Computed values

[DFT (PBEsol)] CoFe3Pd4 (space group C2/m, no. 12), neutral Co vacancy defect, supercell size: 32 atoms: mean outward shift of the defect site's first shell of neighbours = -0.001 Å, largest shift of a host atom = 0.049 Å
[r2SCAN meta-GGA] (10-10)-oriented In3RhSn2Sr3 surface (space group P-62m, no. 189), 13.3 Å thick film: mean distance to the nearest neighbour = 3.008 Å, distance between the film's outermost nuclei = 12.03 Å, shortest distance between two atoms = 2.934 Å
[DFT-LDA] CrB-type scandium monosilicide: density of states within about 0.4 eV of the Fermi level = 0.546 states/eV per atom
[r2SCAN+D3(BJ)-ATM+SOC] (100)-oriented Ga2InP3 surface (space group C2, no. 5), 17.7 Å thick film (remark: doubtful: it includes the strain energy of another functional's geometry): surface energy = 0.9 J/m²
[r2SCAN meta-GGA] (11-20)-oriented Ni4Pd3 surface (space group R3m, no. 160), 3.9 Å thick film: mean distance to the nearest neighbour = 2.406 Å, distance between the film's outermost nuclei = 2.737 Å, shortest distance between two atoms = 2.223 Å
[vdW-DF-C09] (001)-oriented HfO5Y2 surface (space group Cmcm, no. 63), 16.1 Å thick film (remark: doubtful: it includes the strain energy of another functional's geometry): surface energy = 1.6 J/m²
[PET-OMat-S (machine-learned potential)] (10-10)-oriented InLa6Sn2 surface (space group P-62m, no. 189), 7.5 Å thick film: surface energy = 0.8 J/m²
[HSE06 hybrid DFT] AlCu2Se2Te (space group Cm, no. 8): density of states within about 0.4 eV of the Fermi level = 0.446 states/eV per atom
[HSE06 hybrid DFT] Ba2O6ScSn (space group Fm-3m, no. 225), neutral Ba vacancy defect, supercell size: 30 atoms: density of states within about 0.4 eV of the Fermi level = 0.649 states/eV per atom
[DFT (PBEsol)] (110)-oriented AgNbZr2 surface (space group P4/mmm, no. 123), 7.2 Å thick film: surface energy = 1.8 J/m²
[r2SCAN+rVV10] AlFeLa2O6 (space group C2/m, no. 12), Si on the Al site, 1 out of 4 (remark: not the ground state): net spin moment of the cell = 19 μB, largest spin moment on one atom = 3.986 μB
[r2SCAN meta-GGA] Au2Nb (space group P6/mmm, no. 191), Ta on the Nb site, 1 out of 9: lattice constant a = 4.660 Å, lattice constant c = 2.744 Å, mean distance from the doped site to its 14 nearest neighbours = 2.981 Å, change in volume per atom = -0.057 %
[r2SCAN meta-GGA] Fe4GaTi5 (space group P4/mmm, no. 123): lattice constant a = 2.941 Å, lattice constant c = 15.31 Å, density = 6.675 g/cm³, mean distance to the nearest neighbour = 2.564 Å, shortest distance between two atoms = 2.543 Å
[DFT (PBEsol)] CN3Ta2V2 (space group P3m1, no. 156): formation energy = -0.6 eV per atom
[optB88-vdW] (100)-oriented HfMoN surface (space group P4/nmm, no. 129), 9.5 Å thick film (remark: doubtful: it includes the strain energy of another functional's geometry): surface energy = 3.3 J/m²
[HSE06 hybrid DFT] (001)-oriented scheelite-type lutetium(III) phosphate surface, 11.0 Å thick film: mean distance to the nearest neighbour = 1.664 Å, distance between the film's outermost nuclei = 9.984 Å, shortest distance between two atoms = 1.531 Å
[PET-OMat-S (machine-learned potential)] (010)-oriented CoHfSi surface (space group Pnma, no. 62), 5.7 Å thick film: surface energy = 2.3 J/m²
[r2SCAN meta-GGA] NiScZn4 (space group Pmma, no. 51), W on the Sc site, 1 out of 4: substitution energy = 3.0 eV
[r2SCAN meta-GGA] InAlPSb (space group P2221), As substituting for Sb, 1 in 8: lattice constant a = 5.995 Å, lattice constant b = 5.997 Å, lattice constant c = 5.977 Å, mean distance from the doped site to its 4 nearest neighbours = 2.555 Å, change in volume per atom = -1.498 %
[r2SCAN+D3(BJ)-ATM] Cs3FH2 (space group P-3m1, no. 164): calculated widest gap near the Fermi level = 3.217 eV, calculated gap between filled and empty levels = 3.217 eV
[MACE-MPA-0 (machine-learned potential)] Ba2FeO9Sn2Sr (space group P3m1, no. 156): volume = 14 Å³ per atom
[HSE06 hybrid DFT] Os4Si3Ge (space group R3): volume = 14 Å³ per atom
[DFT-LDA] AlB2P3 (space group Pmm2, no. 25), Ga on the Al site, 1 out of 8 (remark: doubtful: it includes the strain energy of another functional's geometry): substitution energy = 0.2 eV
[DFT-LDA] MgO2Sr (space group P3121, no. 152): volume = 15 Å³ per atom
[HSE06 hybrid DFT] (100)-oriented Ca2O8Zr3 surface (space group C2/m, no. 12), 10.5 Å thick film: ionization potential = 5.3 eV
[PET-OMAD-S (machine-learned potential)] Pd4Au3Sn (space group I4/mmm): elastic constant C44 = 74.99 GPa, Poisson's ratio (Hill average) = 0.378, longitudinal speed of sound in a polycrystal = 3.921 km/s, transverse speed of sound in a polycrystal = 1.739 km/s, elastic Debye temperature = 231.8 K
[DFT (PBEsol)] Rb2NaRhCl6 (space group P-3m1), (10-10) surface, 12.0 Å film: ionization potential = 5.2 eV
[vdW-DF-C09] (11-20)-oriented Co4IrRu2 surface (space group R3m, no. 160), 3.9 Å thick film: density of states within about 0.2 eV of the Fermi level = 1.765 states/eV per atom, spin polarisation near the Fermi level = -29.42 %, largest spin moment on one atom = 1.754 μB
[PET-OMat-S+D3(BJ) (machine-learned potential)] (10-10)-oriented Cl6SrTh surface (space group R-3, no. 148), 5.9 Å thick film: surface energy = 0.2 J/m²
[HSE06+D3] Hf3S2Se2Te2 (space group C2, no. 5), isolated sheet, thickness 1 layer: mean distance to the nearest neighbour = 2.633 Å, height between the outermost atoms = 3.689 Å, lattice constant a = 6.539 Å, lattice constant b = 11.30 Å
[WC] (100)-oriented AsGa3In2Sb4 surface (space group Imm2, no. 44), 4.4 Å thick film: electron affinity = 3.8 eV
[vdW-DF-cx] Ga8Sr3 (space group C2/m, no. 12), Sn on the Ga site (site 2 of 4), 1 out of 24: density of states within about 0.4 eV of the Fermi level = 0.357 states/eV per atom